Calculated properties

HSE06 on r2SCAN geometries run on InGaZnO4 (R3m) with S on 2.78% of the O sites (1.4×10²¹ cm⁻³), crystal with Ga and Zn in separate layers, periodic array of neutral dopants, site beside 1 Ga and 3 Zn, at the undoped r2SCAN lattice, site symmetry m, no spin-orbit coupling (remark: not checked against measurements; another form is close in energy, and other methods may prefer it; the valence band edge is ill-defined) finished: computed S p gap-level centroid, E − E_VBM = 0.30 eV, computed lowest energy of the S-derived p level in the gap, relative to the valence band maximum = 0.17 eV, computed upper edge of the S p gap level relative to the VBM = 0.43 eV, electron filling of the sulfur p level in the bandgap = 100 %, percentage of the S p defect level within the gap projected onto S = 31 %
r2SCAN on r2SCAN+rVV10 geometries run on Si0.5Ge0.5(100)-2×1 with 1 ML of H (one on every dimer atom), C atom (in C6H18AlN3; bonded to 3 H and N; C-N 1.46 Å; one of 4 alike) of reacted Al(NMe2)3 (inserted into a surface Ge-Si bond), coverage 0.82 per nm² (remark: one random arrangement of the alloy; other products may be lower) finished: Bader charge on C in the ground state = 0.29 e, q_Bader(C) with the core hole (hole charge included) = -0.77 e, number of electrons gained by the adsorbate on core-hole formation from Bader analysis, which overestimates the charge transfer = 0.14, peak-to-peak variation of the initial-state carbon 1s shift among like atoms = 0.10 eV